First-principles data

We ran N12 on Ru3Rh2Co2 in C2/m (remark: doubtful: it includes the strain energy of another functional's geometry) and found that its formation enthalpy is 0.1 eV atom⁻¹.
We ran vdW-DF2 on AgSb2Cl12 in P-1, No. 2 and found that its formation enthalpy is -0.7 eV atom⁻¹.
When TaIrSi in Pnma is calculated with PBEsol, the formation enthalpy is -0.9 eV atom⁻¹.
When Al7NP3As3 in R3m, No. 160 is calculated with PBEsol, the formation enthalpy is -0.5 eV atom⁻¹.
We ran r2SCAN on Pd2Cu13 in P-1 and found that its formation enthalpy is 0.0 eV atom⁻¹.
We ran PET-OMat-S (machine-learned potential) on Pt2Co3In3 in P-62m, No. 189 and found that its formation enthalpy is 0.0 eV atom⁻¹.
We ran HSE06 on Cu4AgAl in C2/m, No. 12 and found that its formation enthalpy is -0.1 eV atom⁻¹.
When Pd3Pt3Ge8 in Pm (Pm order with 50% unlike pairs) is calculated with PBEsol, the formation enthalpy is -0.4 eV atom⁻¹.